Compound & Symmetry & Theory & Bulk modulus [GPa] \\
\hline
V2RuPt & No. 12 & DFT-r2SCAN & 240 \\
Ba3LaSb2O9 & No. 164 & DFT-r2SCAN & 121 \\
YSnSe & No. 129 & r²SCAN+rVV10 & 73 \\
C11H11NOS2 & No. 2 & r²SCAN+rVV10 & 13 \\